{"compound": "a-SiO2 (4.1 OH/nm²)", "system": "reaction [C4H10O2Si]H* + HfCp(NMe2)3 → [C4H10O2Si]Hf(C5H5)(NMe2)2* + HNMe2 (HfCp(NMe2)3 = (cyclopentadienyl)tris(dimethylamido)hafnium) at a full inhibitor layer of butyltrihydroxysilane (bound by Si(nBu)(OH)3 + H* → SiC4H11O2* + H2O; 2.8 per nm²), less one molecule per cell,, lateral cell area 1.45 nm², under 10 Pa of gas", "method": "transition-state theory on ωB97M-V//r2SCAN+rVV10", "remark": "not checked against measurements; one patch of a glass that a learned potential made; the slab has a lower form; with estimated vibrations", "decadic logarithm of the reverse reaction rate constant, k in s⁻¹, at 250 °C": 4.7, "log10 γ (γ = reaction probability per collision) at 250 °C": 0.0}
{"compound": "clean Ru(0001) surface", "system": "reaction MoCl5 → MoCl4* + Cl* at a full inhibitor layer of 3-hexyne (bound by hexyne → C6H9* + ½ H2; 3.2 per nm²), lateral cell area 1.57 nm², under 10 Pa of gas", "method": "transition-state theory on rev-vdW-DF2//r2SCAN+rVV10", "remark": "not checked against measurements; a product has no bond to the surface, and might desorb; an unconfirmed saddle; each molecule is taken to wait as the bound ion; with estimated vibrations", "decadic logarithm of the reverse reaction rate constant, k in s⁻¹, at 400 °C": 6.2}
{"compound": "clean W(110) surface", "system": "reaction HfCp(NMe2)3 → C11H22HfN3* + H* (by C-H scission; HfCp(NMe2)3 = (cyclopentadienyl)tris(dimethylamido)hafnium) at a full inhibitor layer of butyl(dimethylamino)dimethylsilane (bound by SiMe2(nBu)(NMe2) → SiC8H20N* + ½ H2; 2.0 per nm²), lateral cell area 1.48 nm², under 10 Pa of gas", "method": "transition-state theory on rev-vdW-DF2//r2SCAN+rVV10", "remark": "not checked against measurements; a product has no bond to the surface, and might desorb; with estimated vibrations", "decadic logarithm of the reverse reaction rate constant, k in s⁻¹, at 250 °C": 5.9}
{"compound": "bare C54-TiSi2(001)", "system": "reaction MoCl5 → MoCl4* + Cl* at a full inhibitor layer of butylphosphonic acid (bound by BuPO3H2 → PC4H10O3* + H*; 3.8 per nm²), less one molecule per cell,, 1.57 nm² cell, gas at 10 Pa", "method": "transition-state theory on rev-vdW-DF2//r2SCAN+rVV10", "remark": "not checked against measurements; an unconfirmed saddle; other bonds change too; the slab has a lower form; with estimated vibrations", "decadic logarithm of the reverse reaction rate constant, k in s⁻¹, at 400 °C": 6.4, "log10 γ (γ = reaction probability per collision) at 400 °C": 0.0}
{"compound": "bare (100) face of TiN", "system": "reaction Mo(PhEt)2 → C16H19Mo* + H* (by C-H scission, on the surface's metal atoms; Mo(PhEt)2 = bis(ethylbenzene)molybdenum), lateral cell area 1.16 nm², under 10 Pa of gas", "method": "transition-state theory on r2SCAN+rVV10", "remark": "this method missed its lab check on sticking probabilities; a structure isn't fully relaxed; crowded by its periodic images", "decadic logarithm of the reverse reaction rate constant, k in s⁻¹, at 250 °C": 11.1, "log10 γ (γ = reaction probability per collision) at 250 °C": -4.4}
{"compound": "non-crystalline Si3N4 with 4.3 surface NH2 and 4.3 surface NH per square nanometer", "system": "reaction N-H* + Ru(EtCp)(dmpd) → N-Ru(EtCp)* + Hdmpd (Ru(EtCp)(dmpd) = (2,4-dimethylpentadienyl)(ethylcyclopentadienyl)ruthenium) at a full inhibitor layer of butanal (bound by butanal → C4H8O*; 0.9 per nm²), lateral cell area 1.16 nm², under 10 Pa of gas", "method": "transition-state theory on rev-vdW-DF2//r2SCAN+rVV10", "remark": "not checked against measurements; from a constrained structure, not a true saddle; its edge-sharing tetrahedra may be unusually reactive; one patch of a glass that a learned potential made; the slab has a lower form; with estimated vibrations", "decadic logarithm of the reverse reaction rate constant, k in s⁻¹, at 250 °C": 7.1, "log10 γ (γ = reaction probability per collision) at 250 °C": -11.0}
{"compound": "a-Al2O3 (7.2 OH/nm²)", "system": "reaction O-H* + SiH3Cl → O-SiH3* + HCl, lateral cell area 1.11 nm², under 10 Pa of gas", "method": "transition-state theory on HSE06-D3(BJ)//r2SCAN+rVV10", "remark": "r2SCAN+rVV10 missed its lab check on sticking probabilities; a higher saddle may lie on the way; one patch of a glass that a learned potential made; other bonds change too; the saddle may be that of another motion; the slab has a lower form", "decadic logarithm of the reverse reaction rate constant, k in s⁻¹, at 250 °C": 7.0, "log10 γ (γ = reaction probability per collision) at 250 °C": -1.5}
{"compound": "clean Mo(110) surface", "system": "reaction [C6H5N]H* + MoO2Cl2 → [C6H5N]MoO2Cl* + HCl at a full inhibitor layer of aniline (bound by aniline → C6H6N* + ½ H2; 2.6 per nm²), lateral cell area 1.54 nm², under 10 Pa of gas", "method": "transition-state theory on rev-vdW-DF2//r2SCAN+rVV10", "remark": "not checked against measurements; with estimated vibrations", "decadic logarithm of the reverse reaction rate constant, k in s⁻¹, at 400 °C": 5.7, "activation energy from the local Arrhenius slope for gaseous product desorption at 400 °C [eV]": 0.40, "log10 of the desorption rate constant of the gaseous product in s⁻¹ at 400 °C": 13.0, "log10 γ (γ = reaction probability per collision) at 400 °C": -10.5}
{"compound": "clean Cu(111) surface", "system": "reaction HfCl4 → HfCl3* + Cl* at a full inhibitor layer of 2,2,6,6-tetramethyl-3,5-heptanedione (enol) (bound by Hthd → C11H19O2* + ½ H2; 1.3 per nm²), lateral cell area 1.48 nm², under 10 Pa of gas", "method": "transition-state theory on rev-vdW-DF2//r2SCAN+rVV10", "remark": "not checked against measurements; an unconfirmed saddle; includes a rearrangement of the surface; the inhibitors move aside, over an unknown barrier; with estimated vibrations", "decadic logarithm of the reverse reaction rate constant, k in s⁻¹, at 250 °C": 9.0, "log10 γ (γ = reaction probability per collision) at 250 °C": 0.0}
{"compound": "bare a-HfO2", "system": "reaction [C4H9S]* + MoO2Cl2 → Cl* + [C4H9S]MoO2Cl at a full inhibitor layer of butanethiol (bound by BuSH → C4H9S* + H*; 0.8 per nm²), lateral cell area 1.19 nm², under 10 Pa of gas", "method": "transition-state theory on r2SCAN+rVV10", "remark": "not checked against measurements; an unconfirmed saddle; in the adsorbed product the ligand only bridges to the surface; one patch of a glass that a learned potential made; with estimated vibrations", "decadic logarithm of the reverse reaction rate constant, k in s⁻¹, at 400 °C": 7.4}
{"compound": "Cu2O(100) with 5.6 bridging OH/nm² (model of native copper oxide)", "system": "reaction O-H* + Ru(PhEt)(Et-chd) → O-Ru(PhEt)(Et-chd·H)* (Ru(PhEt)(Et-chd) = (1-ethyl-1,4-cyclohexadiene)(ethylbenzene)ruthenium), lateral cell area 1.43 nm², under 10 Pa of gas", "method": "transition-state theory on HSE06-D3(BJ)//r2SCAN+rVV10", "remark": "r2SCAN+rVV10 missed its lab check on sticking probabilities; a lower path may exist", "decadic logarithm of the reverse reaction rate constant, k in s⁻¹, at 250 °C": 4.6}